beta-trisilicon tetranitride, Ti_Si defect, lowest-energy configuration for each charge state by DD-r²SCAN (remark: not checked against measurements) -> V_rel (q = 0) 7.0 Å^3, formation energy sensitivity to equibiaxial tensile strain in the (001) plane for the defect with charge 0, ∂E_form/∂ε -146 meV/%, strain derivative of the defect formation energy for uniaxial stress along [100] (tensile strain positive), charge state 0, minimum over defect orientations -72 meV/%, highest slope of formation energy vs. tensile strain among defect orientations, uniaxial stress along [100], charge 0 -23 meV/%
zincblende indium monophosphide (No. 216), P_In defect, lowest-energy configuration for each charge state by HSE -> relaxation volume at charge +2, Fermi level at the top of the valence band -12.8 Å^3, relaxation volume in charge state +2 with the Fermi level at the conduction band minimum 15.6 Å^3, biaxial strain coefficient of the formation energy ((001) plane, tensile strain positive) in charge state +2, Fermi energy at the valence-band maximum 51 meV/%, ∂E_form/∂ε for [110] uniaxial loading with free lateral relaxation, tensile strain positive, charge +2, Fermi energy at the VBM 25 meV/%
monoclinic HfO2 (P21/c), P on Hf's site, in its lowest form at each charge by DD-r²SCAN (remark: not checked against measurements) -> relaxation volume at charge -1, Fermi level at the top of the valence band 7.9 Å^3, relaxation volume in charge state -1 with the Fermi level at the conduction band minimum 6.6 Å^3, biaxial strain coefficient of the formation energy ((001) plane, tensile strain positive) in charge state -1, Fermi energy at the valence-band maximum -66 meV/%, ∂E_form/∂ε for [100] uniaxial loading with free lateral relaxation, tensile strain positive, charge -1, Fermi energy at the VBM -126 meV/%
wurtzite zinc monoxide, K_i defect, lowest-energy structure on the migration pathway by GGA-PBEsol (remark: a rival form or path lies close; not checked against measurements) -> relaxation volume at charge +1, Fermi level at the top of the valence band 20.4 Å^3, relaxation volume in charge state +1 with the Fermi level at the conduction band minimum 22.0 Å^3